Calculated properties

| Compound | Symmetry | System | Functional | Remark | Result |
|---|---|---|---|---|---|
| CaLa₂Hg₃ | P4/mmm | - | PBEsol | - | lowest optical-branch frequency at the BZ center (negative for an imaginary mode) 43.76 cm⁻¹ |
| PtAu2Cu9 | P-3m1 | - | r2SCAN | - | lowest optical-branch frequency at the BZ center (negative for an imaginary mode) 70.74 cm⁻¹ |
| WPtCuZn | F-43m | - | GAM | - | lowest optical-branch frequency at the BZ center (negative for an imaginary mode) 131.2 cm⁻¹ |
| YCo2B2 | Fddd | - | PBEsol | - | lowest optical-branch frequency at the BZ center (negative for an imaginary mode) 118.0 cm⁻¹; λe-ph 0.428; electron mean free path (EMFP) at 300 K 4.248 nm |
| LiC2O2 | C2/m | -1% biaxial strain in the (010) plane | PBEsol | - | lowest optical-branch frequency at the BZ center (negative for an imaginary mode) 85.43 cm⁻¹ |
| Bi₂SSe₂ | R-3m | - | rVV10 | - | lowest optical-branch frequency at the BZ center (negative for an imaginary mode) 38.40 cm⁻¹ |
| Nb₅Hf | C2/m | -0.5% uniaxial strain parallel to [100] | PBEsol | - | lowest optical-branch frequency at the BZ center (negative for an imaginary mode) 93.91 cm⁻¹ |
| Zr2Fe2Al | Immm | +3% uniaxial strain along [100] | r2SCAN | - | lowest optical-branch frequency at the BZ center (negative for an imaginary mode) 139.8 cm⁻¹ |
| Sr₂Zn₃ | P-3m1 | - | vdW-DF-cx | - | lowest optical-branch frequency at the BZ center (negative for an imaginary mode) 60.27 cm⁻¹ |
| K₂Ag₂SeTe | P-6m2 | - | PET-OMAD-S (machine-learned potential) | - | lowest optical-branch frequency at the BZ center (negative for an imaginary mode) 37.14 cm⁻¹ |
| MnFe2Ga3 | Cmmm | - | PET-OMat-S (machine-learned potential) | - | lowest optical-branch frequency at the BZ center (negative for an imaginary mode) 92.80 cm⁻¹ |
| NaGeP | R3m | - | PBEsol | - | lowest optical-branch frequency at the BZ center (negative for an imaginary mode) 104.8 cm⁻¹ |
| LaInF₆ | Fm-3m | - | SevenNet-l3i5 (machine-learned potential) | - | lowest optical-branch frequency at the BZ center (negative for an imaginary mode) -42.26 cm⁻¹ |
| cubic perovskite SrFeO3 | Pm-3m | +4.5% uniaxial strain along [001], other dimensions held | PBEsol | - | lowest optical-branch frequency at the BZ center (negative for an imaginary mode) 135.1 cm⁻¹ |
| Y4AsP2Te | Cmmm | - | r2SCAN | - | lowest optical-branch frequency at the BZ center (negative for an imaginary mode) 91.67 cm⁻¹ |
| Ag₂In₂SeS₃ | C2 | biaxial ε∥ = +0.5%, (001) plane | SevenNet-l3i5 (machine-learned potential) | - | lowest optical-branch frequency at the BZ center (negative for an imaginary mode) 34.14 cm⁻¹ |
| GaBr2 | C2/m | - | rVV10 | doubtful: it relaxed to a cell whose proportions differ from the given one's by over 8% | lowest optical-branch frequency at the BZ center (negative for an imaginary mode) 30.57 cm⁻¹ |
| V₂Ru₃Zn | P4/mmm | - | PBEsol | - | lowest optical-branch frequency at the BZ center (negative for an imaginary mode) 118.5 cm⁻¹ |
| Rb4NaH5 | R-3m | - | r2SCAN | - | lowest optical-branch frequency at the BZ center (negative for an imaginary mode) 33.74 cm⁻¹; average electronic part of the relative permittivity 2.728; isotropically averaged refractive index n(λ → ∞) 1.651; signed birefringence (nε − nω) 0.001 |
| Ba2Zn2Al | Immm | on the lattice of Sr2Zn2Al | PET-MAD-S 1.6 (machine-learned potential) | - | lowest optical-branch frequency at the BZ center (negative for an imaginary mode) 60.63 cm⁻¹ |
| PtAuAg₂ | R3m | - | r2SCAN | - | lowest optical-branch frequency at the BZ center (negative for an imaginary mode) 39.70 cm⁻¹ |
| Cd2Mg2SeTe3 | R3m | - | PET-OMAD-S (machine-learned potential) | - | lowest optical-branch frequency at the BZ center (negative for an imaginary mode) 23.26 cm⁻¹; orientation-averaged phonon thermal conductivity at 300 K 4.301 W/m·K; basal-plane (⊥ c) lattice thermal conductivity at T = 300 K 4.810 W/m·K; mean phonon thermal conductivity κph at 300 K, excluding phonon-isotope scattering 4.386 W/m·K |
| ScAlN₂ | Pmm2 | - | PBEsol | - | lowest optical-branch frequency at the BZ center (negative for an imaginary mode) 160.1 cm⁻¹ |
| InAlGa₂P₄ | Amm2 | lattice fixed to that of InAlGa₂As₄ | r2SCAN | - | lowest optical-branch frequency at the BZ center (negative for an imaginary mode) 74.86 cm⁻¹ |